DFT results

| Crystal | Case | Functional | Remark | Initial-state ΔBE(O 1s) vs. the O mean in the defect-free film [eV] | Initial-state O 1s core-level binding energy shift relative to the same atom in the defect-free structure [eV] |
|---|---|---|---|---|---|
| amorphous InGaZnO4 | O atom (bonded to 3 In and 1 Zn; 3.11 Å from the defect) at an O vacancy holding two H (charge +2; as one H on metal and a hydroxyl; the missing O was bonded to 2 In and 1 Zn; nearest metals In at 2.0 Å, In at 2.3 Å, Zn at 2.7 Å, Ga at 3.4 Å and Ga at 3.6 Å) | r2SCAN | not checked against measurements; a learned potential made the glass; the structure isn't a minimum in HSE06; without the cell's charged background, about 0.2 eV higher per unit of positive charge; with the core hole its sign may differ | 0.49 | 0.09 |